| Formula | Space group | Case | Functional | E_form [eV per atom] | experimental value |
|---|---|---|---|---|---|
| HfV2O6 | Pbcn | - | r²SCAN+U | -2.93 | - |
| Gd2S3-type Sc2O3 | No. 62 | spin-unpolarized | DFT (r2SCAN) | -3.69 | Sc2O3 (Ia-3): formation enthalpy = -1909.9 kJ/mol (298 K) |
| Mg2Ga2TeS4 | P-3m1 | - | rev-vdW-DF2 | -0.90 | - |
| Ta4InBi3O16 | No. 1 | - | DFT (r2SCAN) | -2.45 | - |
| Bi8Se7 | P-3m1 | - | r²SCAN+rVV10 | -0.34 | - |
| HgBeS2 | I-42d | - | DFT (r2SCAN) | -0.69 | - |
| Bi3Sc4Se | No. 65 | - | DFT (r2SCAN) | -1.05 | - |
| NiAsO3 | P-31m | - | DFT (r2SCAN) | -1.22 | - |
| VY3O6 | No. 206 | - | r²SCAN+U+rVV10 | -3.52 | - |
| Al4HfC4 | No. 164 | - | DFT (r2SCAN) | -0.41 | - |
| CrMgO4 | No. 12 | - | hybrid DFT (HSE06) | -1.94 | CrMgO4 (phase not stated): formation enthalpy = -318.3 kcal/mol, or -2.3 eV/atom |
| InSn2Te3 | P-3m1 | - | r²SCAN+rVV10 | -0.31 | - |